- As-terminated In0.5Ga0.5As(001) capped with Al2O3, As atom (bonded to 1 Ga at 2.42 Å, 2 Al at 2.45 to 2.63 Å and 1 In at 2.63 Å; 3.7 Å from the defect's centre; 1.0 Å into the In0.5Ga0.5As from the interface) at a regular As-As bond with added F (charge -1; 0.2 Å into the In0.5Ga0.5As from the interface) in a stack: PBEsol ΔSCF on HSE06 geometries (remark: atoms' shifts narrowly missed their lab check; one small model of the interface; the alloy is an ordered stand-in; the passivant doesn't stay bonded at the defect) ΔEB(As 3d) with respect to the mean EB inside the In0.5Ga0.5As without the defect -0.64 eV, ΔE_init(As 3d) relative to the mean binding energy inside defect-free In0.5Ga0.5As -0.77 eV, final-state shift ΔE_fin(As 3d) relative to the defect-free In0.5Ga0.5As interior mean 0.13 eV
- AlAs, C_As–V_As center, charge 0, atom: As with 4 Al at 2.46 to 2.49 Å, 3.9 Å from the defect: r2SCAN ΔSCF (remark: such values missed their lab check; one k-point can split like atoms by about 0.3 eV) As 3d core-level shift (CLS) referenced to the ideal bulk crystal 0.13 eV, initial-state contribution to the As 3d core-level shift relative to the perfect crystal 0.17 eV, ΔEB(As 3d) due to final-state effects (vs. the pristine host) -0.04 eV
- AsGa, S_As–Sn_Ga center, charge 0, atom: As with 3 Ga at 2.42 to 2.44 Å and 1 Sn at 2.68 Å, 2.7 Å from the defect: HSE06 ΔSCF on r2SCAN geometries (remark: such values missed their lab check; one k-point can split like atoms by about 0.3 eV) As 3d core-level shift (CLS) referenced to the ideal bulk crystal -0.23 eV